[r2SCAN meta-GGA] La6Cs2Ge5Se7 (space group P-62m, No. 189): density = 5.06 g/cm³, energy above competing phases = 194 meV/atom, cohesive energy = 4.56 eV/atom, states at Fermi level = 0.29 per eV per atom
[r2SCAN meta-GGA] La3AsN (space group Pnma, No. 62): density = 6.64 g/cm³, cohesive energy = 5.19 eV/atom, states at Fermi level = 0.588 per eV per atom
[r2SCAN+rVV10] Al4Cd5S11 (space group C2, No. 5): density = 3.70 g/cm³, cohesive energy = 3.77 eV/atom
[r2SCAN meta-GGA] Nd3Cu4Ge4 (space group Immm): density = 7.86 g/cm³, energy above competing phases = 15 meV/atom, states at Fermi level = 0.21 per eV per atom
[r2SCAN meta-GGA] RhPt2Si (space group Cmcm, No. 63): density = 14.42 g/cm³, cohesive energy = 5.95 eV/atom, states at Fermi level = 0.50 per eV per atom
[r2SCAN meta-GGA] V3Sc2Ag3O12 (space group Ia-3d, No. 230): density = 4.92 g/cm³, energy above competing phases = 16 meV/atom, cohesive energy = 5.61 eV/atom
[r2SCAN meta-GGA] CoNiSn3 (space group P-3m1): density = 8.50 g/cm³, energy above competing phases = 71 meV/atom, cohesive energy = 3.81 eV/atom, states at Fermi level = 0.45 per eV per atom
[r2SCAN meta-GGA] ZnSr2Ge2O7 melilite: density = 4.67 g/cm³, cohesive energy = 5.12 eV/atom
[r2SCAN0] SnCa8Ba7O16 (space group Pm, No. 6): density = 4.90 g/cm³, energy above competing phases = 115 meV/atom
[r2SCAN+rVV10] Ga2MgTeSe3 (space group P1, No. 1): density = 4.68 g/cm³, energy above competing phases = 23 meV/atom, cohesive energy = 3.47 eV/atom
[SCAN] Ba3SiTe5 (space group P4/ncc, No. 130): density = 5.26 g/cm³
[r2SCAN+rVV10] ThNi2Bi2Y2O4 (space group I4/mmm, No. 139): density = 8.68 g/cm³, energy above competing phases = 136 meV/atom, cohesive energy = 6.14 eV/atom, states at Fermi level = 0.35 per eV per atom
[r2SCAN+rVV10] AlAsO4 (space group I4_1md, No. 109): density = 5.15 g/cm³, energy above competing phases = 12 meV/atom, cohesive energy = 5.26 eV/atom [measured: AlAsO4 (trigonal, P3121): density 3.25 g/cm³ (298 K)]
[DFT (PBEsol)] Hf2Te (space group C2/m, No. 12): density = 10.62 g/cm³, energy above competing phases = 39 meV/atom, states at Fermi level = 0.73 per eV per atom
[r2SCAN+rVV10] ordered GeTe0.5Se0.5 (space group R3m, No. 160): density = 5.61 g/cm³, energy above competing phases = 16 meV/atom, cohesive energy = 3.47 eV/atom
[r2SCAN meta-GGA] MgTi3C2N2 (space group P63/mmc), no spin: density = 4.56 g/cm³, cohesive energy = 6.28 eV/atom, states at Fermi level = 0.115 per eV per atom